First-principles data

| Formula | Symmetry | System | Method | Remark | Result | measured |
|---|---|---|---|---|---|---|
| In₄SeS₃ | P3m1, no. 156 | - | PET-MAD-S 1.6+D3(BJ) (machine-learned potential) | - | stiffness matrix element C44 10.05 GPa; Hill-averaged Poisson ratio 0.281 | - |
| Hf₂PtNiSi₂ | P2₁/m, no. 11 | - | SevenNet-l3i5 (machine-learned potential) | without LO-TO splitting | highest-frequency Γ mode without LO–TO splitting 352 cm⁻¹ | - |
| Ta₃SiC₄ | P4̄3m, no. 215 | +3% [001] uniaxial strain | DFT (PBE) | - | cell volume per atom 13.4 Å³/atom | - |
| Pt₂NiGe₂ | Amm2, no. 38 | pressure: 7.5 GPa | DFT (r2SCAN) | - | cell volume per atom 14.5 Å³/atom | - |
| Co3Pt2Ni2 | I4/mmm | - | DFT (PBEsol) | - | total magnetic moment per atom 1.02 Bohr magnetons per atom | - |
| zinc blende beryllium oxide | - | +1.6% biaxial strain parallel to (111), zero out-of-plane strain | DFT (r2SCAN) | - | calculated band gap 7.64 eV | unstrained BeO (P63mc): band gap = 10.6 eV |
| CuPt-ordered GaAlAs₂ | - | pressure: 0.5 GPa | GW (G0W0 from PBE) | - | calculated E_g (direct) 1.530 eV | - |
| Sn₇Ge₂Si₇ | P3m1, no. 156 | - | DFT (PBEsol) | - | ΔE_f 0.15 eV/atom | - |